Within PBEsol on r2SCAN geometries, Cr diffusing by the vacancy mechanism in hexagonal Os [P63/mmc, No. 194] (substitutional on the Os site, paired with V_Os) is found to have a magnetic moment of Cr (at the transition state) of 0 μB.